The band of the O-H stretch of hydrogen-bonded OH bonded to Si (the higher in wavenumber of 2 such; one mode per cell) at the reacting site after the step O-SiMe3* + SiH(NMe2)3 → O-SiH(NMe2)2* + SiMe3(NMe2) (earlier: SiMe3(NMe2) binds at O-H and loses NMe2 as HNMe2) on α-cristobalite SiO2(101) surface with 4.9 single silanol groups per nm² (1.6 nm² surface cell) was studied in GGA-PBEsol (remark: the product may have lower forms), where its average length of the stretching bonds equals 0.999 angstrom.